Computed values

Calculations on the reaction Si-C + CH3OH → Si-OCH3 + H-C of one molecule with one Si-C bond in hydrogenated amorphous silicon carbide (SiC:H) with 42% H (modelled as Si40C44H60) (at one 1.89 Å bond picked for a low product, with the attacked Si bonded to 4 C, and the leaving C to 1 H and 3 Si at angles of 84°, 113° and 116° to the bond) with r2SCAN on r2SCAN+rVV10 geometries (remark: barely checked against measurements; the glass is a bond-switching model; probably about 0.2 eV too low, to judge by coupled cluster on molecules) yield a transition-state energy (relative to the free gas and the empty glass) of 2.13 eV and an activation barrier (from the molecule's lowest state beside the bond) of 1.74 eV.